r²SCAN predicts that IrGe (Pnma) has a maximum distance from Ir to its first-shell neighbors of 3.186 Å.

GGA-PBE predicts that IrIn2 (Fddd) (-0.8% biaxial strain in the (010) plane) has a maximum distance from Ir to its first-shell neighbors of 2.912 Å and a strain along the (010) plane normal of 0.797 %.

GGA-PBEsol gives Ru4Ir (Cm, No. 8) (+3% axial strain in the [010] direction) a maximum distance from Ir to its first-shell neighbors of 2.781 Å and an average lateral strain of -0.688 %.

GGA-PBEsol gives Mn2IrPd (C2/m, No. 12) (ε_biax = -1% in the (001) plane) a maximum distance from Ir to its first-shell neighbors of 2.733 Å and a strain along the (001) plane normal of 0.736 %.

r²SCAN predicts that NbRu2IrO8 (Imm2, No. 44) (5 GPa) has a maximum distance from Ir to its first-shell neighbors of 1.987 Å and a ΔV/V_0 of -1.768 %.

GGA-PBEsol predicts that IrCoAl4 (Cmmm) (-0.75% uniaxial strain along [100]) has a maximum distance from Ir to its first-shell neighbors of 2.689 Å and an average lateral strain of 0.186 %.

r²SCAN gives Ru3Ir5 (Amm2, No. 38) (ε_biax = -1.2% in the (001) plane) a maximum distance from Ir to its first-shell neighbors of 2.751 Å and a strain along the (001) plane normal of 0.890 %.

GGA-PBEsol predicts that RuIr4Co3 (P2, No. 3) (+6.75% shear deformation between [001] and [010]) (remark: doubtful) has a maximum distance from Ir to its first-shell neighbors of 2.744 Å.

r²SCAN predicts that IrCu3Al8 (C222) has a maximum distance from Ir to its first-shell neighbors of 2.568 Å.

GGA-PBEsol predicts that IrCuAl2 (Cmme, No. 67) has a maximum distance from Ir to its first-shell neighbors of 3.153 Å.

GGA-PBEsol gives MoFeIr2B2 (Pmn21, No. 31) (ε_biax = +1% in the (010) plane) a maximum distance from Ir to its first-shell neighbors of 2.249 Å and a strain along the (010) plane normal of -1.339 %.

r²SCAN predicts that W6Ir5Pt (Pmm2, No. 25) (5 GPa) has a maximum distance from Ir to its first-shell neighbors of 2.804 Å and a ΔV/V_0 of -1.369 %.

GGA-PBEsol predicts that Pt3IrGe2Si2 (Pm, No. 6) (ε_biax = -1.5% in the (010) plane) has a maximum distance from Ir to its first-shell neighbors of 2.933 Å and a strain along the (010) plane normal of 1.903 %.